Within r2SCAN on r2SCAN+rVV10 geometries, a Pca2_1 HfO2 (010) slab in vacuum (6 cation layers) (polar axis c, at +1.5% biaxial strain, bare) (remark: not checked against measurements; it may have no barrier to the lower form; only metastable) is found to have a surface energy (mean of both faces, relative to the equally strained crystal) of 2.00 J m⁻², a relative energy (unstrained monoclinic P21/c bulk taken as zero) of 637.9 meV per cation and a magnitude of the vacuum potential step across the slab of 0.00 eV.

Within LDA on r2SCAN+rVV10 geometries, a KNbO3(001) thin-film capacitor (polar tetragonal P4mm phase) with Co-terminated CoAl(001) electrodes at zero bias (short circuit) (17 cation planes thick, ending in KO, CsCl-type CoAl strained to fit the film, abrupt single-domain model) (remark: not checked against measurements; sensitive to spin; carriers spilled into the film in r2SCAN+rVV10, so barriers and fields reflect a pinned band edge, not the interface) is found to have a through-thickness electric field in the film (positive along P, negative against it) of -2.0 MV/cm.

Gd-substituted Al0.75Sc0.25N in the layered hexagonal phase, kept flat, with Gd at 8.33% cation-site occupancy (stress-free, one quasi-random Al32Sc12Gd4N48 cell) was studied in HSE06 on r2SCAN+rVV10 geometries (remark: not checked against measurements; 4f levels left out), where its valence band offset relative to the wurtzite phase (anion-aligned) equals 1.15 eV and its shift of the conduction band minimum from its wurtzite-phase value, referenced to the anions equals -0.58 eV.

Within DFT-PBEsol, tetragonal LaAl4 (I4/mmm) (r2SCAN structure) is found to have a G/A (ballistic) across (001) of 0.648 ×10¹⁵ S/m², a G/A (ballistic) across (100) of 0.535 ×10¹⁵ S/m², a G/A (ballistic) across (110) of 0.542 ×10¹⁵ S/m², a G/A (ballistic) across (101) of 0.548 ×10¹⁵ S/m² and a G/A (ballistic) across (111) of 0.546 ×10¹⁵ S/m².

A suspended (100)-oriented film, 0.72 nm in thickness, of cubic Cu (Fm-3m) (4 atomic layers, 300 K, current along [001]) was studied in RPBE on rescaled r2SCAN geometries (remark: not checked against measurements), where its width-normalised ballistic conductance for a chemical potential shift of -0.2 eV equals 9.21 G₀/nm, its width-normalised ballistic conductance for a chemical potential shift of -0.1 eV equals 9.25 G₀/nm, its width-normalised ballistic conductance for a chemical potential shift of +0.1 eV equals 10.5 G₀/nm and its width-normalised ballistic conductance for a chemical potential shift of +0.2 eV equals 10.9 G₀/nm.

Within r2SCAN+rVV10, the reaction RuO2(μ-O)2* + H2 → RuHO(OH)(μ-O)2* on amorphous Si3N4 with 4.3 NH2 and 4.3 NH per nm², carrying the product of RuO4 → RuO4* (with new covalent bonds) (1.16 nm² cell) (remark: not checked against measurements; its edge-sharing tetrahedra may be unusually reactive; one patch of a glass that a learned potential made; the precursor's own reaction is doubtful; the slab has a lower form) is found to have a ΔE_rxn (separated reactants → adsorbed products, surface annealed) of -0.21 eV.

An H atom (neighbours In at 2.03 Å (which has 5 O), In at 2.12 Å (5 O); nearest O at 2.20 and 2.54 Å) with the most spin in its sphere at interstitial H (charge 0; as H on metal; nearest metals In at 2.0 Å, In at 2.1 Å, Zn at 3.1 Å, In at 3.2 Å and In at 3.5 Å) in a-InZnO (In:Zn = 5:1) was studied in HSE06 on r2SCAN geometries (remark: a learned potential made the glass; the structure isn't a minimum in HSE06; this form is never the stable one in HSE06), where its A_iso(¹H) equals 916 MHz, its smallest-magnitude principal value of the ¹H hyperfine tensor equals 913 MHz, its ¹H A-tensor principal value (middle by absolute value) equals 915 MHz and its ¹H hyperfine coupling tensor principal component (largest in magnitude) equals 918 MHz.

Within HSE06-D3(BJ)//r2SCAN+rVV10, the reaction Al* + 3 F* + SiBr4(g) → Al vacancy + AlF2Br(g) + SiFBr3(g) at a top Al atom (originally bonded to 2 O and 2 F) on amorphous Al2O3 (7.2 F nm⁻²) (1.11 nm² cell) (remark: r2SCAN+rVV10 missed its lab check on which materials etch; one patch of a glass that a learned potential made; the surface is metastable, as it has a lower form) is found to have a ΔE_rxn per atom removed (overall reaction) of 2.95 eV.

Within transition-state theory on RPBE//r2SCAN+rVV10, the reaction PH2* → PH* + H* (decomposition of an adsorbed fragment; the group's H moves to a surface Si atom that is two bonds from its site, and its P atom bonds to a surface Si atom that is two bonds from its site) at the two atoms of one dimer (Si-PH2 and Si-H) on otherwise clean Si(001)-2×1 with in-plane strain ε∥ = −3.0% (2.22 nm² cell) (remark: r2SCAN+rVV10 missed its lab check on barriers; a bare dimer is flat rather than buckled in some state) is found to have a log10[k(400 °C)/s⁻¹] of 5.6, a log10[k(600 °C)/s⁻¹] of 7.2, a log10[k(800 °C)/s⁻¹] of 8.3 and a log10[k(1000 °C)/s⁻¹] of 9.0.

Within r2SCAN on r2SCAN+rVV10 geometries, a C atom (in C2H5Ga; bonded to 2 H, C and Ga) of reacted GaEt3 (split into C2H5Ga (on Ir and O), C2H5 (on O) and C2H5 (on Ir)) on Ir(111)-(2×2)-O (θ = 1/4, fcc sites) (coverage 0.98 per nm²) (remark: other products may be lower) is found to have a Bader charge on C in the ground state of -0.33 e, a C Bader charge (core-hole state, incl. hole charge) of -1.16 e and a Bader electrons gained by the adsorbate upon core-hole creation (overestimates the charge transfer) of 0.65.

Within r2SCAN+rVV10, a Si atom (bonded to 2 H, and to 3 Mo of the surface) of intact adsorbed SiH4 on clean (110) surface of molybdenum (coverage 0.89 per nm²) (remark: partly dissociated, with a bond stretched by over 18%; at best metastable, as a reacted form is lower) is found to have a min. Si-H bond distance of 1.48 Å, a Si-H bond length (max) of 1.70 Å, a distance from Si to the nearest surface Mo atom of 2.51 Å, a d_max(Si–Mo_surf) of 2.61 Å and a height z (z = 0 at the top heavy atom of the adsorbate-free surface) of 1.9 Å.

Fe on Hf's site in HfZrO4 (Pc) (polar orthorhombic phase, Hf and Zr in alternate (001) planes, charge -1, spin 5/2, about C1 symmetry, nucleus: Fe with 6 O at 1.97 to 2.23 Å, part of the defect and with the most spin) was studied in DD-PBE0 on HSE06 geometries, where its net spin within the atom's Voronoi cell equals 4.276 electrons.